DFT results

Task: estimate the HSE result for CoPdB2 (Amm2).
Answer: enthalpy of formation 0.03 eV atom⁻¹

Task: estimate the LDA result for Sn2CdI6 (C2/m) (remark: doubtful: it includes the strain energy of another functional's geometry).
Answer: enthalpy of formation -0.82 eV atom⁻¹

Q: What does vdW-DF-cx give for Sn2In2Cd3MgSr2 (C2) (remark: doubtful: it includes the strain energy of another functional's geometry)?
A: The enthalpy of formation is -0.39 eV atom⁻¹.

Q: What does GGA-PBEsol give for GaInTeS5 (P1) (remark: doubtful: it relaxed to a cell whose proportions differ from the given one's by over 8%)?
A: The enthalpy of formation is -0.33 eV atom⁻¹.

Q: What does SevenNet-l3i5 (machine-learned potential) give for Au2SrBa3O4Cl2 (Cm)?
A: The enthalpy of formation is -2.08 eV atom⁻¹.

Q: What does GGA-PBEsol give for Sc3MoRu2 (P4/mmm)?
A: The enthalpy of formation is -0.22 eV atom⁻¹.

Q: What does mBEEF give for IrZrGe (P-6m2)?
A: The enthalpy of formation is -0.90 eV atom⁻¹.

Task: estimate the SevenNet-l3i5 (machine-learned potential) result for AgMn3Ca2Ge4 (C222).
Answer: enthalpy of formation -0.34 eV atom⁻¹

Task: estimate the HSE result for SnCaK2S4 (P2/m).
Answer: enthalpy of formation -1.27 eV atom⁻¹

Q: What does TM give for Ac4N2O3 (C2/m)?
A: The enthalpy of formation is -2.32 eV atom⁻¹.

Q: What does GGA-PBEsol give for AlInAuAgS2Se2 (C2)?
A: The enthalpy of formation is -0.46 eV atom⁻¹.

Q: What does LDA give for LuGe2TaO8 (I-4) (remark: doubtful: it includes the strain energy of another functional's geometry)?
A: The enthalpy of formation is -2.79 eV atom⁻¹.

Q: What does HSE give for InGaAs2 (I-42d)?
A: The enthalpy of formation is -0.41 eV atom⁻¹.

Q: What does r²SCAN give for Ru4Hf3Si (Im-3m)?
A: The enthalpy of formation is -0.85 eV atom⁻¹.

Task: estimate the r²SCAN result for Sn2GeC5 (P3m1).
Answer: enthalpy of formation 1.13 eV atom⁻¹

Task: estimate the RPA@PBEsol result for MnFeNi (Imm2) (remark: doubtful: it includes the strain energy of another functional's geometry).
Answer: enthalpy of formation 0.01 eV atom⁻¹